Calculated properties

According to r2SCAN, an O atom (bonded to 2 In and 2 Zn; 3.61 Å from the defect) at an O vacancy holding two H (charge 0; as two H on metals; the missing O was bonded to 3 In and 1 Zn; nearest metals In at 2.0 Å, In at 2.1 Å, Zn at 2.5 Å, In at 2.6 Å and Zn at 3.2 Å) in a-In–Ga–Zn–O with cation ratio In:Ga:Zn = 2:1:3 (remark: such values missed their lab check; a learned potential made the glass) has a ¹⁷O quadrupolar coupling constant C_Q of -1.53 MHz and an EFG asymmetry parameter η of 0.70.